Simulation summary

1. CH₃NCCH₂/Ru(101̄1): rev-vdW-DF2 (remark: this method missed its lab check on binding energies) ΔG of adsorption at 200 °C and a pressure of 10 Pa, harmonic adsorbate model -2.04 eV, ΔG of adsorption at 300 °C and a pressure of 10 Pa, harmonic adsorbate model -1.74 eV, ΔG of adsorption at 400 °C and a pressure of 10 Pa, harmonic adsorbate model -1.45 eV
2. gaseous Y(EtCp), name: (ethylcyclopentadienyl)yttrium: ωB97M-V//ωB97X-D3(BJ) (remark: a ground state's spin is unsure) E(triplet) − E(singlet) 0.53 eV
3. a 6-atom In cluster on hydroxylated α-Al2O3(0001), with 15.3 bridging OH per nm², lowest form found, unreacted with the surface: r2SCAN+rVV10 (remark: this method missed its lab check) binding energy per atom relative to isolated adatoms (positive = bound) 0.86 eV, ΔE for detaching one adatom to infinite separation on the surface 1.35 eV, per-atom atomization energy of the supported cluster, to free atoms and the bare surface 1.85 eV, energy to split into supported clusters of 4 and 2 atoms 1.63 eV, energy to split into supported clusters of 3 and 3 atoms 2.17 eV
4. wurtzite-type GaN with indium substituted on 33.3% of the cation sites, (0001) film, 0% biaxial strain, one Ga₃₂In₁₆N₄₈ SQS, lowest-barrier unconstrained switching path found, 48 f.u.: GGA-PBEsol (remark: not checked against measurements) ΔEsw (switching barrier) 102.5 meV per formula unit